First-principles data

Calculations on O$_{C}$-O$_{C}$ in cubic carbon [#227] (charge -1, spin 1/2, about Cs symmetry, nucleus: C with 4 C at 1.48 to 1.55 Å, 1.48 Å from the atom with the most spin, mean of 2 alike) with r2SCAN on HSE06 geometries (remark: in a test radical the isotropic part was over 25% off the all-electron value) yield an isotropic ¹³C hyperfine coupling a of -26.4 MHz and an axial ¹³C hyperfine coupling b (A∥ = a + 2b) of 1.14 MHz. With DD-PBE0 on HSE06 geometries, we obtain for C$_{Si}$-Cl$_{C}$ in 4H-silicon carbide [#186] (4H polytype, charge 0, spin 1/2, on the hexagonal site of C and the quasi-cubic site of Si, about Cs symmetry, nucleus: C with 3 C at 1.60 to 1.61 Å, part of the defect, 4.25 Å from the atom with the most spin) an isotropic ¹³C hyperfine coupling a of 3.12 MHz, an axial ¹³C hyperfine coupling b (A∥ = a + 2b) of 0.15 MHz and a net spin on the atom (in its Voronoi cell) of 0.001 electrons.